{"compound": "Ag3Ga2AlSeS5", "space_group": "P1", "method": "HSE06", "remark": "doubtful: it includes the strain energy of another functional's geometry", "formation energy referenced to the I-4 phases of Ag₃Ga₂AlSe₆ and Ag₃Ga₂AlS₆ [meV atom⁻¹]": 5.163}